Calculations on the reaction Hf-O + NH3 → Hf-NH2 + H-O of one molecule with one Hf-O bond in amorphous HfAl2O5 (at one 3.89 Å bond picked for a low transition state, with the attacked Hf bonded to 6 O, and the leaving O to 1 Al and 2 Hf at angles of 64°, 67° and 134° to the bond) with r²SCAN+rVV10 (remark: a learned potential made the glass; other bonds change too; counted from a lower form of the glass) yield a ΔZPE of the pre-reaction complex (vs. free molecule + bare glass) of 0.15 eV.
With r²SCAN+rVV10, we obtain for the reaction Ge-Ge + HF → Ge-F + H-Ge of one molecule with one Ge-Ge bond in non-crystalline GeSe (one typical site, d(Ge–Ge) = 2.53 Å, attacked Ge bound to 2 Se + 2 Ge, leaving Ge to 2 Se + 2 Ge, ∠(attacked–leaving–neighbor) = 95°, 108°, 139°) (remark: a learned potential made the glass) a ΔZPE of the pre-reaction complex (vs. free molecule + bare glass) of 0.04 eV and a ΔE_ZPE at the TS (vs. free gas + empty glass) of -0.10 eV.